DFT results

According to G0W0@r2SCAN (with r2SCAN's spin-orbit coupling added), Cs2Mo2O7 in P-1 has a calculated lowest direct G₀W₀ quasiparticle gap including SOC of 7.09 eV and a calculated E$_{g}$,dir − E$_{g}$ (G0W0+SOC) of 0.02 eV. At the HSE level, CdBe$_{31}$Te$_{32}$ in P-43m shows a formation energy from the elements of -0.49 eV atom⁻¹.